(104)-oriented Ce2Ni3ZnSi4 surface (P-4m2, no. 115); DFT (r2SCAN); surface energy σ: 1.4 J/m2
Fe7Ni3 (C2/m), (40-1) surface; DFT (r2SCAN); surface energy σ: 2.4 J/m2
(110)-oriented Mg3TeSe2 surface (Cmc21, no. 36); r²SCAN+rVV10; surface energy σ: 0.5 J/m2
Bi4In2Se9 (P-3c1), (0001) surface; r²SCAN+rVV10; surface energy σ: 0.3 J/m2
(103)-oriented Cu2AlBSe4 surface (I-4, no. 82); r²SCAN+rVV10; surface energy σ: 0.7 J/m2
(001)-oriented Cd3MnTe4 surface (Pmm2, no. 25); r²SCAN+rVV10; surface energy σ: 0.5 J/m2
Sc3MgNi4 (R-3m), (01-15) surface, no spin; DFT (r2SCAN); surface energy σ: 1.6 J/m2
(100)-oriented Pt7Cu5 surface (C2/m, no. 12); r²SCAN+rVV10; surface energy σ: 2.0 J/m2